DFT results

Within PBEsol on HSE06 geometries, beryllium at the aluminum position in alpha-aluminum oxide (R-3c) (charge +2, spin 3/2, about C3 symmetry, nucleus: Al with 6 O at 1.83 to 2.00 Å, 2.0 Å from the atom with the most spin) (remark: the isotropic part lacks core polarization) is found to have an isotropic ²⁷Al hyperfine coupling a of -10.9 MHz and an axial ²⁷Al hyperfine coupling b (A∥ = a + 2b) of 0.01 MHz. Within DD-PBE0 on HSE06 geometries, a complex of gallium at the aluminum position and lithium at the aluminum position in wurtzite aluminum nitride (P6_3mc) (charge 0, spin 1, about Cs symmetry, nucleus: Al with 4 N at 1.86 to 1.89 Å, 1.89 Å from the atom with the most spin, mean of 2 alike) (remark: the isotropic part lacks core polarization) is found to have an isotropic ²⁷Al hyperfine coupling a of -14.0 MHz and an axial ²⁷Al hyperfine coupling b (A∥ = a + 2b) of 0.62 MHz. A complex of aluminum at the germanium position and silicon at the germanium position in alpha-quartz germania (charge 0, spin 1/2, about C1 symmetry, nucleus: Al with 4 O at 1.70 to 1.87 Å, part of the defect, 1.87 Å from the atom with the most spin) was studied in r2SCAN on HSE06 geometries (remark: HSE06, which gave the structure, may spread the hole too far; the isotropic part lacks core polarization), where its isotropic ²⁷Al hyperfine coupling a equals -26.2 MHz and its axial ²⁷Al hyperfine coupling b (A∥ = a + 2b) equals 0.52 MHz. Within r2SCAN on HSE06 geometries, Al on B's site next to B on N's site in h-BN (P63/mmc) (at the measured lattice, charge +1, spin 1/2, about Cs symmetry, nucleus: Al with 3 N at 1.77 to 1.99 Å, part of the defect, 2.19 Å from the atom with the most spin) (remark: the isotropic part lacks core polarization) is found to have an isotropic ²⁷Al hyperfine coupling a of 164 MHz and an axial ²⁷Al hyperfine coupling b (A∥ = a + 2b) of 16.2 MHz. A complex of aluminum at the hafnium position and lanthanum at the hafnium position in ordered Hf0.5Zr0.5O2 (Pc) (polar orthorhombic phase, Hf and Zr in alternate (001) planes, charge -1, spin 1/2, about C1 symmetry, nucleus: Al with 6 O at 1.88 to 2.02 Å, part of the defect, 1.88 Å from the atom with the most spin) was studied in r2SCAN on HSE06 geometries (remark: this charge is never the stable one; the isotropic part lacks core polarization), where its isotropic ²⁷Al hyperfine coupling a equals -27.1 MHz and its axial ²⁷Al hyperfine coupling b (A∥ = a + 2b) equals 0.77 MHz.